First-principles data

optB88-vdW//rev-vdW-DF2 predicts that C adatom on Ru(10-15) already carrying 14.8 O atoms/nm² (supercell area of 1.35 nm²) (remark: the same calculation in rev-vdW-DF2 missed its lab check on clean surfaces; the surface itself rearranges; the layer rearranges into a higher form than its reference, and a lower one may exist; the search may have missed a lower arrangement of the layer) has a formation energy w.r.t. CH4(g) + H2(g) of 2.22 eV and an adsorption energy relative to that on the clean surface (positive = destabilized) of 1.07 eV.
r²SCAN gives O interstitial in 1:1:4 (In:Ga:Zn) amorphous In-Ga-Zn oxide (at a site where it rests at charge 0 as a peroxide ion, with O bonded to Zn at 1.94 Å, Zn at 1.94 Å, In at 2.54 Å, and O bonded to In at 2.12 Å, Zn at 2.21 Å, Fermi level at the conduction band minimum, against ½O2) (remark: a learned potential made the glass; not checked against measurements, and a related check on crystals missed; one site in one model) a defect formation energy E^f[X^q] for q = 0 of 0.65 eV and a defect formation energy E^f[X^q] for q = -2 of -0.91 eV.